Simulation summary

Li7VO6 (space group R3, #146) by RPBE → m_h* (harmonic average over directions) 1.109 mₑ
PdBr2 (space group C2/c), +3.6% shear strain between [001] and [010] by GLLB-SC → m_h* (harmonic average over directions) 1.695 mₑ
ordered Cd0.4Zn0.6S0.6Se0.4 (space group R3m, #160), +1.6% biaxial strain in (0001), no Poisson relaxation by WC → m_h* (harmonic average over directions) 0.325 mₑ
Li2TaAsO6 (space group R-3, #148), lattice parameters set to Li2TaNbO6 values by DFT-PBEsol → m_h* (harmonic average over directions) 5.349 mₑ